RbCdP (P4/nmm) | DFT (PBEsol) | electron effective mass: 0.10 m0
PtPdSr2H8 (C2/m) | r2SCAN meta-GGA | electron effective mass: 0.33 m0
SrBaK2I6 (C2/m) | r²SCAN+rVV10+SOC | electron effective mass: 0.75 m0
InMg2KSe2S2 (Fmm2) | DFT (PBEsol) | electron effective mass: 0.22 m0
Al7N3Sb4 (R3) | HSE06 hybrid DFT | electron effective mass: 0.41 m0
Al2CaSiGeO8 (P3) | r²SCAN+D3(BJ)-ATM | electron effective mass: 0.47 m0
BiYLu2O6 (R3) | AK13 | electron effective mass: 1.74 m0
SnCuYS3 (P21/m) | HSE06 hybrid DFT | electron effective mass: 0.78 m0
Au2Rb2SeS3 (Amm2) | r2SCAN meta-GGA | electron effective mass: 0.66 m0
Hf2Sc2O5Se2 (I4/mmm) | DFT (PBEsol) | electron effective mass: 0.55 m0
InPO4 (Cmmm) | PBEsol+D3(BJ) | electron effective mass: 0.25 m0
RbIF2 (P63/mmc) | vdW-DF3-opt1 | electron effective mass: 0.82 m0